Calculated properties

At the PET-OMat-S (machine-learned potential) level, Ga3AlP2Sb2 (P3m1) (-2% uniaxial strain along [11-20]) shows an atomic volume of 25.1 Å³/atom.
According to r2SCAN, RbKSrCaSb2 (Pmm2) has an atomic volume of 42.6 Å³/atom.